C2LaMn2 (Fddd) by r²SCAN → distance between the nearest manganese and carbon atoms 2.00 angstrom, distance between the nearest lanthanum and carbon atoms 2.81 angstrom
BaPbS4Si (P21/m) by r²SCAN+rVV10 → effective mass of holes in a direction inclined at 4° to [101] 1.6 m_0, hole effective mass along the b axis 1.8 m_0, effective mass of holes in a direction inclined at 12° to [10−1] 7.5 m_0
AsPVW (Pmn21) by r²SCAN → 44 component of the elastic stiffness tensor in Voigt notation 152 GPa, 55 component of the elastic stiffness tensor in Voigt notation 90.8 GPa, 66 component of the elastic stiffness tensor in Voigt notation 165 GPa
Be2Eu2GeO7 (P-421m) by r²SCAN shifted to the HSE06 gap → static index of refraction (electronic only) 1.88, electronic dielectric constant 3.53, real part of the complex refractive index at 589 nm 1.93, optical anisotropy Δn in the long-wavelength limit 0.066, birefringence at 589 nm 0.087, Abbe number 17